Calculated properties

| compound | symmetry | method | average Ag nearest-neighbor distance [angstrom] |
|---|---|---|---|
| CuAgAl2C2O2Cl8 | P1 | r²SCAN+D3(BJ) | 2.052 |
| Y2Ag5PtP2 | Fmm2 | r2SCAN | 2.641 |